DFT results

When Ta3BC2 [Pmmn] is calculated with DFT-r2SCAN, the compression modulus is 315 GPa.